First-principles data

Formula  System  Functional  Remark  Result
Si(100)-(2×1) with the dangling bond of each dimer atom saturated by H  band of the wag of H bonded to two B (mixed with the bend of BH bonded to B and Si; wag of BH2 bonded to B; the higher in wavenumber of 2 such; one mode per cell) at the reacting site after the step Si-H* + B2H6 → Si-B2H5* + H2, computational cell 1.2 nm² in area  r2SCAN+rVV10  not checked against measurements; the product may have lower forms  infrared intensity (per cell, field normal to the surface) 0.1 km/mol
amorphous InGaZnO4 with 6.9 OH/nm²  band of the bend of OH bonded to Ga (mixed with the bend of OH bonded to two Zn; the higher in wavenumber of 2 such; one mode per cell) at the reacting site after the step O-HfCl3* + H2O → O-HfCl2(OH)* + HCl (earlier: HfCl4 binds at O-H and loses Cl as HCl), computational cell 1.2 nm² in area  DFT-PBEsol  not checked against measurements; one small patch, and a learned potential made the glass; other bonds also changed, which the equation doesn't show; the product may have lower forms; rough, from few k-points  infrared intensity (per cell, summed over both in-plane directions) 360 km/mol
bare Ru(0001) surface  band of the Ru-O stretch of O bonded to Mo and Ru (mixed with the Mo-Cl stretch of Cl bonded to Mo; one mode per cell) at the reacting site after the step MoO2Cl2 → MoOCl2* + O*, computational cell 1.0 nm² in area  r2SCAN+rVV10  not checked against measurements; the product may have lower forms  infrared intensity (per cell, field normal to the surface) 0.3 km/mol
α-cristobalite SiO2(101) surface with 4.9 single silanol groups per nm²  band of the bend of OH bonded to Hf and Si (the lower in wavenumber of 2 such; one mode per cell) at the reacting site before the step Hf-O-H* + AlMe3 → Hf-O-AlMe2* + CH4 (earlier: HfCl4 binds at O-H and loses Cl as HCl, then H2O replaces the grafted group's Cl with OH, releasing HCl (three times)), computational cell 1.6 nm² in area  rev-vdW-DF2  not checked against measurements; less sure, as it couples to atoms that were held  infrared intensity (per cell, field normal to the surface) 24 km/mol
β-Si3N4(0001) with surface densities of 6.0 nm⁻² for NH2 and 6.0 nm⁻² for NH  band of the N-C stretch of CH2 bonded to C and N (mixed with the rock of CH3 bonded to C; C-C stretch of CH3 bonded to C; one mode per cell) at the reacting site after the step N-Hf(NH2)(NEtMe)2* + NH3 → N-Hf(NH2)2(NEtMe)* + HNEtMe (earlier: Hf(NEtMe)4 binds at N-H and loses NEtMe as HNEtMe, then NH3 replaces the grafted group's NEtMe with NH2, releasing HNEtMe), computational cell 1.5 nm² in area  DFT-PBEsol  not checked against measurements; the product may have lower forms; rough, from few k-points  infrared intensity (per cell, summed over both in-plane directions) 37 km/mol
hydroxylated monoclinic HfO2(001) (bridging OH density 7.6 nm⁻²)  band of the O-H stretch of OH bonded to two Hf (2 modes per cell) at the reacting site after the step O-H* + O-HfCl3* → (O)2HfCl2* + HCl (earlier: HfCl4 binds at O-H and loses Cl as HCl; one surface proton had also moved), computational cell 1.1 nm² in area  rev-vdW-DF2  not checked against measurements; the product may have lower forms  infrared intensity (per cell, field normal to the surface) 16 km/mol
AlN(10-10), with one NH2 on each top Al and one H on each top N  band of the N-H stretch of NH bonded to Al and Hf (one mode per cell) at the reacting site after the step N-H* + N-Hf(NH2)3* → (N)2Hf(NH2)2* + NH3 (earlier: HfCl4 binds at N-H and loses Cl as HCl, then NH3 replaces the grafted group's Cl with NH2, releasing HCl (three times)), 0.9 nm² cell  rev-vdW-DF2  not checked against measurements; the product may have lower forms  infrared intensity (per cell, field normal to the surface) 0.1 km/mol
hydroxylated α-Al2O3(0001) surface with 15.3 bridging OH groups per nm²  band of the antisymmetric C-H stretch of CH2 bonded to two C (mixed with the antisymmetric C-H stretch of CH2 bonded to C and Si; antisymmetric C-H stretch of CH3 bonded to C; one mode per cell) at the reacting site after the step O-H* + Si(nPr)Cl3 → O-Si(nPr)Cl2* + HCl, computational cell 1.4 nm² in area  rev-vdW-DF2  not checked against measurements; the product may have lower forms  infrared intensity (per cell, field normal to the surface) 11 km/mol
bare W(110) surface  band of the bend of CH bonded to two C and two W (mixed with the bend of CH bonded to two C and W; the 5th highest in wavenumber of 5 such; one mode per cell) at the reacting site after the step RuCp2 → Ru(C5H5)* + C5H5*, computational cell 1.1 nm² in area  rev-vdW-DF2  not checked against measurements; the product may have lower forms  infrared intensity (per cell, field normal to the surface) 0.0 km/mol